First-principles data

## CsCuS₆ (P1̄)
r2SCAN0 results
calculated least direct gap: 3.14 eV
experiment: band gap = 2.2 eV